Calculated properties

CsUCuS$_3$ [Cmcm, orthorhombic], $\mathrm{N_{S}}$ (6-fold site), sublattice concentration 1/18; PBEsol+SOC; density of states N(E) averaged over approximately E$_F$ ± 0.4 eV: 0.810 states/eV per atom; total spin magnetic moment of the cell: 8.663 μ_B; maximum local spin moment: 1.623 μ_B; maximum absolute site-resolved orbital moment m$_{orb}$: 2.285 μ_B
CrMn$_3$S$_6$ [R-3, rhombohedral], $\mathrm{F_{i}}^{0}$, 30-site supercell; OFR2; density of states N(E) averaged over approximately E$_F$ ± 0.4 eV: 0.537 states/eV per atom; near-E$_F$ spin polarization: -19.50 %; total spin magnetic moment of the cell: 15.4 μ_B; maximum local spin moment: 2.846 μ_B
Mn$_2$Ni$_9$Sb [P4/mmm, tetragonal], $\mathrm{Sb_{Mn}}^{0}$, 48-site supercell; r2SCAN meta-GGA; density of states N(E) averaged over approximately E$_F$ ± 0.4 eV: 0.597 states/eV per atom; near-E$_F$ spin polarization: -25.78 %; total spin magnetic moment of the cell: 41.59 μ_B; maximum local spin moment: 3.629 μ_B
PtAu$_2$ [I4/mmm, tetragonal], $\mathrm{Fe_{Pt}}$, sublattice concentration 1/9; mTASK (remark: doubtful); density of states N(E) averaged over approximately E$_F$ ± 0.4 eV: 0.425 states/eV per atom; total spin magnetic moment of the cell: 4.141 μ_B
Ca$_2$IrO$_4$ [Cmmm, orthorhombic]; rSCAN; density of states N(E) averaged over approximately E$_F$ ± 0.4 eV: 0.408 states/eV per atom
V$_3$RhPt$_4$ [Amm2, orthorhombic]; BEEF-vdW; density of states N(E) averaged over approximately E$_F$ ± 0.4 eV: 1.041 states/eV per atom
Y$_8$GaGe$_3$Te$_4$ [R-3m, rhombohedral], $\mathrm{Te_{Y}}^{0}$ (next to 3 Ge and 3 Te), 32-site supercell; r²SCAN+SOC; density of states N(E) averaged over approximately E$_F$ ± 0.4 eV: 0.365 states/eV per atom
Hf$_2$Pd [Fd-3m, cubic], $\mathrm{Pd_{Hf}}^{0}$ (14-fold site), 24-site supercell; vdW-DF; density of states N(E) averaged over approximately E$_F$ ± 0.4 eV: 1.040 states/eV per atom
Sr6Ga9Al13Zn2 [P1], close pair; r2SCAN meta-GGA; density of states N(E) averaged over approximately E$_F$ ± 0.4 eV: 0.228 states/eV per atom; energy of the pair relative to the two isolated defects: -0.076 eV
Ta3WRu2 [Imma]; r2SCAN meta-GGA; density of states N(E) averaged over approximately E$_F$ ± 0.4 eV: 0.680 states/eV per atom
NbW$_6$Mo [P4/mmm, tetragonal]; optB88-vdW; density of states N(E) averaged over approximately E$_F$ ± 0.4 eV: 0.451 states/eV per atom
BaSrMgHgN [Pmmm, orthorhombic]; DFT (PBEsol); density of states N(E) averaged over approximately E$_F$ ± 0.4 eV: 0.608 states/eV per atom; highest zone-center phonon frequency of the computed cell: 560.7 cm^-1